Computed values

crystal & system & functional & remark & result \\
\hline
pre-reactive complex for gas-phase ligand exchange between NiCl$_{2}$ and Al(C$_{2}$H$_{5}$)$_{3}$ to form Ni(C$_{2}$H$_{5}$)Cl and Al(C$_{2}$H$_{5}$)$_{2}$Cl & S = 1 & ωB97X-D3(BJ) & - & Al–Cl distance (bond formed in the reaction) 2.30 Å; Al-Cl MBO (bond formed on reaction) 0.63 \\
Si(110) surface with all other sites capped by H & band of the Si-H stretch of SiH bonded to three Si (2 modes per cell) at the reacting site before the step Br* + H* → HBr(g) (at two bonded surface atoms (Ge-Br and Ge-H)), cell covering 1.3 square nanometres & rev-vdW-DF2 & - & mean length of the bonds involved in the stretch 1.502 Å \\
monoclinic gallium oxide & In$_{Ga}$-Li$_{Ga}$ associate, charge -2, on the Ga site with 6 O at 1.94 to 2.07 Å, atom: Li with 6 O at 1.97 to 2.29 Å, part of the defect & r2SCAN ΔSCF & such values missed their lab check, which had only other elements & Li 1s BE shift referenced to the lithium-on-gallium defect with charge -2 0.02 eV; initial-state term of ΔE$_{B}$(Li 1s) (reference: Li on the Ga site, defect charge -2) 0.02 eV; Li 1s XPS shift due to final-state effects (referenced to lithium substituting for gallium in the -2 charge state) 0.00 eV \\
F⁻ production by DEA to gas-phase TaF$_{5}$(PH$_{3}$) with TaF$_{4}$(PH$_{3}$) as the neutral fragment & - & CCSD(T)//ωB97X-D3(BJ) & not checked against measurements & thermodynamic energy threshold E$_{thr}$ at 0 K 2.88 eV \\
alpha-quartz silica & Zr$_{Si}$-Na$_{i}$ associate, charge 0, spin 1/2, about C1 symmetry, nucleus: O with 2 Si at 1.62 to 1.63 Å, 3.32 Å from the atom with the most spin & PBEsol on HSE06 geometries & this charge is never the stable one & ¹⁷O A$_{iso}$ -19.5 MHz; uniaxial hyperfine constant b of the oxygen-17 nucleus (A∥ = a + 2b) -1.31 MHz; ¹⁷O nuclear quadrupole coupling e²Qq/h -5.13 MHz; integrated spin magnetization in the atom's Voronoi volume 0.026 electrons \\
gas-phase dissociative ionization e⁻ + SeMe(NEt2) → Se(NEt2) + CH3⁺ + 2 e⁻ & - & ωB97M-V//ωB97X-D3(BJ) & not checked against measurements & thermodynamic energy threshold E$_{thr}$ at 0 K 11.94 eV \\
the reactant complex of the gas-phase protolysis Al(CH3O)2F + CH3OH → Al(CH3O)3 + HF & singlet & ωB97X-D3(BJ) & - & length of the Al–F bond that is cleaved in the reaction 1.68 Å; Mayer bond order of the Al–F bond broken in the reaction 1.03; length of the H–O bond that is cleaved in the reaction 0.97 Å; Mayer bond order of the H–O bond broken in the reaction 0.92; Al–O distance (bond formed in the reaction) 1.94 Å; Al-O MBO (bond formed on reaction) 0.54 \\
polar orthorhombic (Pca21) HfO$_{2}$ with La on 6.25% of the cation sites and W on 3.12% of the cation sites & stress-free, one Hf$_{29}$La$_{2}$WO$_{64}$ SQS, monodomain, 1 = long axis, 3 = polarization direction with fluorite as the nonpolar reference & DFT-LDA & not checked against measurements & stress-form piezoelectric constant (e33) -1.64 C/m2; stress-form piezoelectric constant (e31) -1.53 C/m2; stress-form piezoelectric constant (e32) -1.37 C/m2; stress-form piezoelectric constant (e15) -0.17 C/m2; stress-form piezoelectric constant (e24) 0.72 C/m2 \\